Computed values

We ran r²SCAN on titanium monosilicide on top of N-terminated diamond(001) and found that its interfacial energy γ is 1.83 J/m².
When lithium tantalate (11-20) (R3c) on lanthanum aluminate (11-20) (R-3c) is calculated with r2SCAN+rVV10, the ideal work of separation is 3.18 J/m², the shortest nearest-neighbor distance across the interface is 1.91 Å and the potential step due to the interface dipole is 0.14 eV.